Computed values

Fr3CsCuBr3 in Amm2, No. 38 by GGA-PBEsol → conduction-band effective mass 0.56 m_e
HgZn2S3 in P21 by r²SCAN → conduction-band effective mass 0.16 m_e
Ag3Hg2In3Te2Se6 in P1, No. 1 by HISS → conduction-band effective mass 0.09 m_e
Ba3SrMg2Si4O14 in Cm by r²SCAN → conduction-band effective mass 0.47 m_e
Cu4ZnCdSi2S4Se4 in P1 by SCAN+rVV10 → conduction-band effective mass 0.17 m_e
HfSHBr in R3m, No. 160 by HSE06+D3 → conduction-band effective mass 0.72 m_e
SnO2 in I4_1/amd, No. 141 by LAK → conduction-band effective mass 0.31 m_e; vs lab value: SnO2 (P42/mnm): electron mass 0.3 m_e (density-of-states)
Pb8Sn2Se6Te3S in Pm, No. 6 by r²SCAN (remark: doubtful: the gap is so narrow that the bands may be inverted) → conduction-band effective mass 0.13 m_e